compound	symmetry	expt.	functional	result
Ba2Cu3O4Cl2	I4/mmm, no. 139	-	r2SCAN	ρ_calc 4.66 g cm⁻³; E_hull (compound itself excluded from the hull) -1 meV/atom; cohesive energy of the solid 4.48 eV/atom
VCo2	Pnma, no. 62	-	PBEsol	ρ_calc 8.69 g cm⁻³; DOS at EF 1.05 per eV per atom
Y12Ni5Si2	Imm2, no. 44	-	r2SCAN	ρ_calc 5.14 g cm⁻³; E_hull (compound itself excluded from the hull) 53 meV/atom; cohesive energy of the solid 4.69 eV/atom; DOS at EF 0.68 per eV per atom
LuOCl	Pmmn	-	r2SCAN	ρ_calc 5.85 g cm⁻³; E_hull (compound itself excluded from the hull) 54 meV/atom; cohesive energy of the solid 6.16 eV/atom
Fe4HfN5	P3m1	-	r2SCAN	ρ_calc 6.94 g cm⁻³; E_hull (compound itself excluded from the hull) 36 meV/atom; cohesive energy of the solid 5.40 eV/atom; DOS at EF 0.10 per eV per atom
Ba5Gd2Te4Se4	Cmmm, no. 65	-	r²SCAN+rVV10	ρ_calc 5.38 g cm⁻³; E_hull (compound itself excluded from the hull) 134 meV/atom; cohesive energy of the solid 4.76 eV/atom
NdPtSi	I41md, no. 109	-	PBE	ρ_calc 9.45 g cm⁻³; E_hull (compound itself excluded from the hull) -82 meV/atom; DOS at EF 0.74 per eV per atom
MnFe2TiO6	R3	-	r²SCAN+U	ρ_calc 4.91 g cm⁻³
Sr2CoRuO6	C2/m, no. 12	-	r²SCAN+U	ρ_calc 5.82 g cm⁻³; E_hull (compound itself excluded from the hull) 12 meV/atom
KMnHO	Cc, no. 9	-	r²SCAN+rVV10	ρ_calc 3.04 g cm⁻³; cohesive energy of the solid 3.49 eV/atom
SrCa2Cl6	C2/c, no. 15	-	r2SCAN	ρ_calc 2.68 g cm⁻³; E_hull (compound itself excluded from the hull) 36 meV/atom; cohesive energy of the solid 4.27 eV/atom
NiTeI6	R3, no. 146	-	r²SCAN+rVV10	ρ_calc 5.33 g cm⁻³; E_hull (compound itself excluded from the hull) 8 meV/atom; cohesive energy of the solid 2.22 eV/atom
GaVCl3	Cmcm, no. 63	-	r²SCAN+U+rVV10	ρ_calc 3.05 g cm⁻³; E_hull (compound itself excluded from the hull) 106 meV/atom
YMn2Ir4Si2	I4/mmm, no. 139	-	r2SCAN	ρ_calc 12.28 g cm⁻³; E_hull (compound itself excluded from the hull) 10 meV/atom; cohesive energy of the solid 6.23 eV/atom; DOS at EF 0.26 per eV per atom
Ca3Si2B12	Cmmm, no. 65	-	r2SCAN	ρ_calc 2.55 g cm⁻³; E_hull (compound itself excluded from the hull) 6 meV/atom; cohesive energy of the solid 5.75 eV/atom; DOS at EF 0.10 per eV per atom
Na3UF8	I4/mmm, no. 139	-	r2SCAN	ρ_calc 4.84 g cm⁻³; E_hull (compound itself excluded from the hull) -29 meV/atom; cohesive energy of the solid 4.77 eV/atom
Fr3AuSn4	Pmmn	-	r2SCAN	ρ_calc 6.09 g cm⁻³
Ca2AuSb	Fm-3m, no. 225	-	r2SCAN	ρ_calc 6.31 g cm⁻³; cohesive energy of the solid 3.56 eV/atom
CoBO2F	C2, no. 5	-	r²SCAN+rVV10	ρ_calc 3.89 g cm⁻³; E_hull (compound itself excluded from the hull) 140 meV/atom; cohesive energy of the solid 5.68 eV/atom
C15 LaRu2	Fd-3m, no. 227	-	PBE	ρ_calc 9.88 g cm⁻³; cohesive energy of the solid 6.00 eV/atom; DOS at EF 1.30 per eV per atom
CrVBO4	Pnma	-	r2SCAN	ρ_calc 4.67 g cm⁻³; E_hull (compound itself excluded from the hull) 32 meV/atom; cohesive energy of the solid 6.13 eV/atom
wurtzite MnO	-	MnO (manganosite, Fm-3m): density = 5.4 g/cm³	r²SCAN+U	ρ_calc 4.43 g cm⁻³; E_hull (compound itself excluded from the hull) -101 meV/atom
Ca3EuN2I2	Pm, no. 6	-	r2SCAN	ρ_calc 4.92 g cm⁻³; E_hull (compound itself excluded from the hull) 12 meV/atom; cohesive energy of the solid 3.94 eV/atom
Sc4C3	I-43d, no. 220	-	r²SCAN+rVV10	ρ_calc 3.87 g cm⁻³; E_hull (compound itself excluded from the hull) -64 meV/atom; cohesive energy of the solid 6.38 eV/atom